First-principles data

## Al2C2La3Ti3 (Fmmm, no. 69)
r2SCAN results
mean density of states in a window of roughly ±0.4 eV centred on E_F: 0.839 states/eV per atom
highest Gamma-point phonon wavenumber of the calculated cell: 506.4 1/cm

## W2Nb2S4Te3Se (Pm)
LDA results
mean density of states in a window of roughly ±0.4 eV centred on E_F: 0.428 states/eV per atom